DFT results

According to HSE06, F6TiY (space group Fm-3m) has a magnetic moment of 0.12 μB/atom.